DFT results

Task: estimate the r2SCAN+U result for murdochite-type Ni6MnO8 in Fm-3m.
Answer: opposite-spin valence band edge below the VBM 0.00 eV and conduction band edge splitting ΔE_c between spin channels 0.91 eV

Task: estimate the r2SCAN+U result for LiTlNpCl6 in P-31c, #163.
Answer: opposite-spin valence band edge below the VBM 0.05 eV and conduction band edge splitting ΔE_c between spin channels 0.69 eV